Calculated properties

formula & symmetry & lab value & theory & result \\
\hline
Rb₂MnI₂Cl₄ & I4/mmm & - & r2SCAN+U+rVV10 shifted to the HSE06 gap & n_∞ 2.40; ion-clamped dielectric constant 5.75; index of refraction at 589 nm 2.54; optical anisotropy Δn in the long-wavelength limit 0.507; Δn at 589 nm 1.026; E_onset (direct absorption, α = 1/μm) 1.32 eV \\
K₃Mg₂US₆ & C2/m & - & r2SCAN shifted to the HSE06 gap & n_∞ 2.12; ion-clamped dielectric constant 4.47; index of refraction at 589 nm 2.21; optical anisotropy Δn in the long-wavelength limit 0.093; Δn at 589 nm 0.122; V_d 16 \\
Pm(CN₂)Cl & P2₁/m & - & r2SCAN shifted to the HSE06 gap & n_∞ 2.09; ion-clamped dielectric constant 4.39; index of refraction at 589 nm 2.15; optical anisotropy Δn in the long-wavelength limit 0.446; Δn at 589 nm 0.495; V_d 28 \\
SiTeS & P21/c & - & r2SCAN+rVV10 shifted to the HSE06 gap & n_∞ 2.47; ion-clamped dielectric constant 6.10; index of refraction at 589 nm 2.66; optical anisotropy Δn in the long-wavelength limit 0.267; Δn at 589 nm 0.360; V_d 8.8 \\
Rb2NaAsF6 & Fm-3m & - & r2SCAN shifted to the HSE06 gap & n_∞ 1.57; ion-clamped dielectric constant 2.47; index of refraction at 589 nm 1.59; V_d 41; E_onset (direct absorption, α = 1/μm) 6.08 eV; calculated absorption edge offset above E_g 0.10 eV \\
gallium antimonide (GaSb) & - & refractive index 3.82 (zincblende, 298 K), electronic permittivity 14.4 (table mostly at 300 K) & r2SCAN+rVV10 shifted to the HSE06 gap & n_∞ 3.70; ion-clamped dielectric constant 13.7; index of refraction at 589 nm 5.01; E_onset (direct absorption, α = 1/μm) 0.94 eV; calculated absorption edge offset above E_g 0.06 eV; E_onset (direct absorption, α = 10/μm) 1.98 eV \\
RbCuGa₂Cl₈ & P-3 & - & r2SCAN+rVV10 shifted to the HSE06 gap & n_∞ 1.77; ion-clamped dielectric constant 3.13; index of refraction at 589 nm 1.80; optical anisotropy Δn in the long-wavelength limit 0.014; Δn at 589 nm 0.016; V_d 34 \\
Rb₂PdI₄ & P4/mmm & - & r2SCAN+rVV10 shifted to the HSE06 gap & n_∞ 1.95; ion-clamped dielectric constant 3.82; index of refraction at 589 nm 2.09; optical anisotropy Δn in the long-wavelength limit 0.334; Δn at 589 nm 0.485; E_onset (direct absorption, α = 1/μm) 2.78 eV \\
Ra₃Ta₂O₈ & R-3m & - & r2SCAN shifted to the HSE06 gap & n_∞ 1.88; ion-clamped dielectric constant 3.53; index of refraction at 589 nm 1.91; optical anisotropy Δn in the long-wavelength limit 0.009; Δn at 589 nm 0.009; V_d 46 \\
AgPbSF & P4/nmm & - & r2SCAN shifted to the HSE06 gap & n_∞ 2.69; ion-clamped dielectric constant 7.21; index of refraction at 589 nm 3.01; optical anisotropy Δn in the long-wavelength limit 0.219; Δn at 589 nm 0.418; E_onset (direct absorption, α = 1/μm) 2.63 eV \\
Ba₂SrCrN₄ & Pmmn & - & r2SCAN shifted to the HSE06 gap & n_∞ 2.50; ion-clamped dielectric constant 6.26; index of refraction at 589 nm 2.75; optical anisotropy Δn in the long-wavelength limit 0.073; Δn at 589 nm 0.151; E_onset (direct absorption, α = 1/μm) 2.50 eV \\
CsRuH₂Cl₈ & C2/m & - & r2SCAN+rVV10 shifted to the HSE06 gap & n_∞ 2.11; ion-clamped dielectric constant 4.45; index of refraction at 589 nm 2.36; optical anisotropy Δn in the long-wavelength limit 0.072; Δn at 589 nm 1.083; E_onset (direct absorption, α = 1/μm) 1.77 eV \\
barium zirconate (BaZrO₃) & R-3 & BaZrO3 (Pm-3m): electronic permittivity 4 & r2SCAN shifted to the HSE06 gap & n_∞ 1.95; ion-clamped dielectric constant 3.80; index of refraction at 589 nm 1.98; optical anisotropy Δn in the long-wavelength limit 0.024; Δn at 589 nm 0.025; V_d 40 \\
C₃₂H₃₄B₂N₄O₄ & P-1 & - & r2SCAN+rVV10 shifted to the HSE06 gap & n_∞ 1.88; ion-clamped dielectric constant 3.54; index of refraction at 589 nm 2.04; optical anisotropy Δn in the long-wavelength limit 0.627; Δn at 589 nm 0.999; E_onset (direct absorption, α = 1/μm) 2.03 eV \\
C12H12N2O2 & C2/c & - & r2SCAN+rVV10 shifted to the HSE06 gap & n_∞ 1.88; ion-clamped dielectric constant 3.55; index of refraction at 589 nm 1.97; optical anisotropy Δn in the long-wavelength limit 0.346; Δn at 589 nm 0.401; V_d 13 \\
LiMnPaS₄ & Imma & - & r2SCAN shifted to the HSE06 gap & n_∞ 2.46; ion-clamped dielectric constant 6.05; index of refraction at 589 nm 2.76; optical anisotropy Δn in the long-wavelength limit 0.164; Δn at 589 nm 0.212; E_onset (direct absorption, α = 1/μm) 2.25 eV \\
KNaPo & Pnma & - & r2SCAN shifted to the HSE06 gap+SOC & n_∞ 2.29; ion-clamped dielectric constant 5.23; index of refraction at 589 nm 2.55; optical anisotropy Δn in the long-wavelength limit 0.026; Δn at 589 nm 0.085; E_onset (direct absorption, α = 1/μm) 1.43 eV \\
bismuth tantalate (BiTaO₄) & Cm & - & r2SCAN shifted to the HSE06 gap & n_∞ 2.14; ion-clamped dielectric constant 4.57; index of refraction at 589 nm 2.20; optical anisotropy Δn in the long-wavelength limit 0.040; Δn at 589 nm 0.045; V_d 26 \\
NaCuSnS₃ & P2₁/m & - & r2SCAN shifted to the HSE06 gap & n_∞ 2.76; ion-clamped dielectric constant 7.63; index of refraction at 589 nm 3.12; optical anisotropy Δn in the long-wavelength limit 0.740; Δn at 589 nm 1.579; E_onset (direct absorption, α = 1/μm) 0.88 eV \\
FrSb₂ & C2/m & - & r2SCAN+rVV10 shifted to the HSE06 gap & n_∞ 2.93; ion-clamped dielectric constant 8.61; index of refraction at 589 nm 3.87; optical anisotropy Δn in the long-wavelength limit 0.554; Δn at 589 nm 1.602; E_onset (direct absorption, α = 1/μm) 1.40 eV \\
BaSr₂Ca₂F₁₀ & I4/mmm & - & r2SCAN shifted to the HSE06 gap & n_∞ 1.47; ion-clamped dielectric constant 2.17; index of refraction at 589 nm 1.48; optical anisotropy Δn in the long-wavelength limit 0.003; Δn at 589 nm 0.004; V_d 100 \\
Pb(NH₃)₂F₂ & C2/m & - & r2SCAN+rVV10 shifted to the HSE06 gap & n_∞ 1.65; ion-clamped dielectric constant 2.71; index of refraction at 589 nm 1.68; optical anisotropy Δn in the long-wavelength limit 0.095; Δn at 589 nm 0.110; V_d 32 \\
VP₄O₁₂ & C2/c & - & r2SCAN+U shifted to the HSE06 gap & n_∞ 1.72; ion-clamped dielectric constant 2.96; index of refraction at 589 nm 1.77; optical anisotropy Δn in the long-wavelength limit 0.126; Δn at 589 nm 0.159; V_d 18 \\
Mn(PO₄)(OH) & P-1 & - & r2SCAN+U shifted to the HSE06 gap & n_∞ 2.09; ion-clamped dielectric constant 4.35; index of refraction at 589 nm 2.21; optical anisotropy Δn in the long-wavelength limit 0.080; Δn at 589 nm 0.114; E_onset (direct absorption, α = 1/μm) 2.85 eV \\
Er(SeO3)Cl & Pnma & - & r2SCAN shifted to the HSE06 gap & n_∞ 1.79; ion-clamped dielectric constant 3.21; index of refraction at 589 nm 1.82; optical anisotropy Δn in the long-wavelength limit 0.093; Δn at 589 nm 0.100; V_d 42 \\
lanarkite-type dilead molybdate & - & refractive index 2.18 (single crystal, at 633 nm) & r2SCAN shifted to the HSE06 gap & n_∞ 2.14; ion-clamped dielectric constant 4.59; index of refraction at 589 nm 2.21; optical anisotropy Δn in the long-wavelength limit 0.089; Δn at 589 nm 0.102; V_d 22 \\
Ca₂MgAl₂Si₃O₁₂ & P-1 & CaMg0.5AlSi1.5O6 (alloy, clinopyroxene, C2/c): refractive index 1.682 (at 589 nm, least principal value) & r2SCAN shifted to the HSE06 gap & n_∞ 1.67; ion-clamped dielectric constant 2.80; index of refraction at 589 nm 1.69; optical anisotropy Δn in the long-wavelength limit 0.029; Δn at 589 nm 0.030; V_d 74 \\
LiGdBr₄ & I4₁/a & - & r2SCAN+rVV10 shifted to the HSE06 gap & n_∞ 1.89; ion-clamped dielectric constant 3.55; index of refraction at 589 nm 1.92; optical anisotropy Δn in the long-wavelength limit 0.018; Δn at 589 nm 0.020; V_d 36 \\
Ca₃Cu₂Si₄O₁₄ & C2/c & - & r2SCAN shifted to the HSE06 gap & n_∞ 1.90; ion-clamped dielectric constant 3.62; index of refraction at 589 nm 2.02; optical anisotropy Δn in the long-wavelength limit 0.166; Δn at 589 nm 0.240; E_onset (direct absorption, α = 1/μm) 2.40 eV \\
FrRbAt2O6 & Pm & - & r2SCAN shifted to the HSE06 gap & n_∞ 2.12; ion-clamped dielectric constant 4.50; index of refraction at 589 nm 2.23; optical anisotropy Δn in the long-wavelength limit 0.114; Δn at 589 nm 0.142; V_d 13 \\
SrCaPb & Pnma & - & r2SCAN shifted to the HSE06 gap & n_∞ 3.84; ion-clamped dielectric constant 14.8; index of refraction at 589 nm 3.74; optical anisotropy Δn in the long-wavelength limit 0.075; Δn at 589 nm 0.680; E_onset (direct absorption, α = 1/μm) 0.91 eV \\
CsCu3TiSe4 & P21/m & - & r2SCAN+rVV10 shifted to the HSE06 gap & n_∞ 2.60; ion-clamped dielectric constant 6.75; index of refraction at 589 nm 2.94; optical anisotropy Δn in the long-wavelength limit 0.273; Δn at 589 nm 0.444; E_onset (direct absorption, α = 1/μm) 2.51 eV \\